compound	space group	system	functional	remark	result
Si₃H₈* ⟶ SiH₃SiH₂SiH₂* + H* on a 10.1 nm⁻² F-precovered, Si-terminated RhSi(011) surface (MnP type, b < a < c)	-	A = 1.58 nm²	rev-vdW-DF2	this method missed its lab check on clean surfaces' barriers; the layer has a lower arrangement that the search missed; the surface itself rearranges; counts from the reactant's rearranged layer; may include a further rebuilding of the surface; a lower path, on which other bonds change too, may exist; the barrier may be too low, as DFT didn't follow the whole path; any barrier to entering the layer is left out; DFT didn't follow the whole path	E_TS relative to the gas-phase reactant -0.80 eV
HfZrO4	Pc	Al on Hf's site next to La on Hf's site, polar orthorhombic phase, Hf and Zr in alternate (001) planes, charge -1, spin 1/2, about C1 symmetry, nucleus: Zr with 7 O at 2.02 to 2.28 Å, 2.28 Å from the atom with the most spin	PBEsol on HSE06 geometries	this charge is never the stable one; the isotropic part is numerically unsure by about 3 MHz; the isotropic part lacks core polarization	a_iso(⁹¹Zr) 5.08 MHz
monoclinic HfO₂	-	Si–Nb complex (Si_Hf–Nb_Hf), spin magnetic moments of 1 and 2 μB in charge states -2 and -3, respectively	HISS	may be a broken-symmetry spin state; the pair isn't bound at some charges; such barriers missed their lab check, and real ones can be far lower	electron capture barrier E_b (classical, CCD, initial charge state q = -2) 0.10 eV; Marcus electron-capture barrier, q = -2 0.10 eV
the gas-phase addition WOCl4 + HCOOH → W(HCOO)(OH)Cl4	-	-	PW6B95-D3(BJ)//ωB97X-D3(BJ)	not checked against measurements	Δ_rH(298 K) 30.0 kJ mol⁻¹